* Cd1 Hg4 Se2 Te3 [C2/m], at p = 6 GPa: TPSS density of states within about 0.2 eV of the Fermi level 0.453 states/eV per atom
* Ag1 Br1 Mg2 O6 [R3], keeping the Mg₂AgO₆I lattice: PBEsol+D3(BJ) density of states within about 0.2 eV of the Fermi level 0.892 states/eV per atom
* Ca2 Li1 O6 Ru1 [I4/m]: PBEsol+SOC density of states within about 0.2 eV of the Fermi level 0.449 states/eV per atom, largest spin moment on one atom 0.445 μB, largest orbital moment on one atom, in size 0.076 μB
* Sc4P3S [Cmmm]: LDA density of states within about 0.2 eV of the Fermi level 0.228 states/eV per atom
* Mn3 Ta4 [I4/mmm]: PBEsol density of states within about 0.2 eV of the Fermi level 0.279 states/eV per atom
* La2InO2 [I4/mmm]: LDA (remark: doubtful: it relaxed to a cell whose proportions differ from the given one's by over 8%) density of states within about 0.2 eV of the Fermi level 0.950 states/eV per atom
* Ni2 Ru1 W1 [I4/mmm]: PBEsol density of states within about 0.2 eV of the Fermi level 1.085 states/eV per atom, mean Fermi velocity 2.475 10⁵ m/s, shear modulus (Hill average) 124.7 GPa, Young's modulus (Hill average) 327.4 GPa, elastic constant C11 408.2 GPa, elastic constant C12 273.3 GPa
* S1 Sb1 Sc4 Se1 Te1 [P2/m]: HSE06 density of states within about 0.2 eV of the Fermi level 0.378 states/eV per atom
* Nb8Cr [I4/mmm]: WC density of states within about 0.2 eV of the Fermi level 1.354 states/eV per atom
* Ag1 Mn1 Rh1 Sn1 [F-43m]: LAK density of states within about 0.2 eV of the Fermi level 0.461 states/eV per atom, mean Fermi velocity 7.013 10⁵ m/s, spin polarisation near the Fermi level -9.03 %, largest spin moment on one atom 4.175 μB
* Ir1 Mn1 P1 [P-62m]: rMS-RPBEl density of states within about 0.2 eV of the Fermi level 0.496 states/eV per atom, spin polarisation near the Fermi level -35.91 %, largest spin moment on one atom 3.511 μB
* ordered Mg₀.₅Zn₀.₅Pd [Fm-3m]: HSEsol density of states within about 0.2 eV of the Fermi level 0.354 states/eV per atom, mean Fermi velocity 8.293 10⁵ m/s
* PdGaF6 [C2/m]: PBEsol (remark: doubtful: the average over energy may be far from the value at the Fermi level itself, and can even change the other way) density of states within about 0.2 eV of the Fermi level 0.675 states/eV per atom
* hafnium [Fm-3m]: PBEsol density of states within about 0.2 eV of the Fermi level 1.419 states/eV per atom, mean Fermi velocity 4.808 10⁵ m/s, energy relative to the R-3m structure 35.14 meV/atom
* ordered Hf₀.₅Zr₀.₅N [P-6m2]: PBEsol density of states within about 0.2 eV of the Fermi level 0.261 states/eV per atom
* Cr1 Os1 Ta2 [P4/mmm]: r2SCAN density of states within about 0.2 eV of the Fermi level 0.321 states/eV per atom, mean Fermi velocity 3.848 10⁵ m/s, shear modulus (Hill average) 122.6 GPa, Young's modulus (Hill average) 320.1 GPa, elastic constant C11 490.0 GPa, elastic constant C12 162.2 GPa
* Co2 Pt1 [P-3m1], +1% (0001) biaxial strain: r2SCAN-L density of states within about 0.2 eV of the Fermi level 0.870 states/eV per atom, mean Fermi velocity 3.861 10⁵ m/s, spin polarisation near the Fermi level -62.25 %, largest spin moment on one atom 1.866 μB, energy relative to the unstrained cell 2.709 meV/atom, mean in-plane stress, positive in tension 4.027 GPa
* Mo1 Pd3 Si5 [P3m1], keeping the MoNi₃Si₅ lattice: OFR2 density of states within about 0.2 eV of the Fermi level 0.410 states/eV per atom
* Mn2RuPd6 [Fmmm]: N12 (remark: doubtful) density of states within about 0.2 eV of the Fermi level 1.085 states/eV per atom, spin polarisation near the Fermi level 37.45 %, largest spin moment on one atom 3.362 μB
* Cu3 W1 [Fm-3m], -3.6% (001) biaxial strain: rSCAN (remark: doubtful: the average over energy may be far from the value at the Fermi level itself, and can even change the other way) density of states within about 0.2 eV of the Fermi level 0.553 states/eV per atom
* Sc5In4Sn [P4/mmm]: r2SCAN density of states within about 0.2 eV of the Fermi level 0.973 states/eV per atom
* Ti2NiLi5 [I4/mmm], on the lattice of Ti2NiZn5: AM05 density of states within about 0.2 eV of the Fermi level 0.973 states/eV per atom
* Co1 Ir2 Nb1 [Amm2]: vdW-DF2 density of states within about 0.2 eV of the Fermi level 0.620 states/eV per atom
* Ba1 Ge1 Mg4 Si2 [P4/mmm]: PBEsol density of states within about 0.2 eV of the Fermi level 0.189 states/eV per atom, shear modulus (Hill average) 43.25 GPa, Young's modulus (Hill average) 102.3 GPa, elastic constant C11 109.3 GPa, elastic constant C12 24.61 GPa, elastic constant C13 28.09 GPa
* Cd3 Fe4 Ge1 [P4/mmm]: AM05 density of states within about 0.2 eV of the Fermi level 0.933 states/eV per atom, spin polarisation near the Fermi level -57.98 %, largest spin moment on one atom 2.566 μB
* O1 Sc2 Zr1 [P6₃/mmc]: OFR2 density of states within about 0.2 eV of the Fermi level 0.799 states/eV per atom
* Al3 Co2 Ti3 [P4/mmm]: SOGGA density of states within about 0.2 eV of the Fermi level 0.713 states/eV per atom
* Hf1 Ru3 Si4 [Pm]: r2SCAN density of states within about 0.2 eV of the Fermi level 0.231 states/eV per atom
* CrFe2Ni5 [I4/mmm], -3% biaxial strain in the (001) plane: SCAN+rVV10 density of states within about 0.2 eV of the Fermi level 0.867 states/eV per atom, spin polarisation near the Fermi level -4.22 %, largest spin moment on one atom 2.731 μB
* CmSe₂ [Fm-3m]: r2SCAN density of states within about 0.2 eV of the Fermi level 0.714 states/eV per atom, mean Fermi velocity 4.069 10⁵ m/s, spin polarisation near the Fermi level 13.33 %, largest spin moment on one atom 6.425 μB
* Ag1 La1 N1 [P4/nmm]: mBEEF density of states within about 0.2 eV of the Fermi level 0.603 states/eV per atom
* Fe7 Ni1 [P2/m]: PBEsol density of states within about 0.2 eV of the Fermi level 1.061 states/eV per atom, spin polarisation near the Fermi level 6.02 %, largest spin moment on one atom 2.405 μB